[DFT-r2SCAN] MgGeO3 [C2/m] (remark: doubtful: it includes the strain energy of another functional's geometry): energy of formation = -2.4 eV per atom [experiment: MgGeO3 (phase not stated): formation enthalpy -1208.3 kJ/mol (298 K)]
[DFT-PBEsol] SnInAg6 [#123], Hg_In center, site fraction 1/4 (remark: doubtful: the k-mesh, or the interpolation on it, may be too coarse): density of states within about 0.4 eV of the Fermi level = 0.280 states/eV per atom
[DFT-r2SCAN] magnesium germanium nitride [#166], In_Mg center, site fraction 1/7: lattice constant a = 2.998 Å, lattice constant c = 15.09 Å, mean distance from the doped site to its 6 nearest neighbours = 2.253 Å, change in volume per atom = 4.142 %
[optB86b-vdW] TaCs3O8 [#121]: calculated band gap = 3.1 eV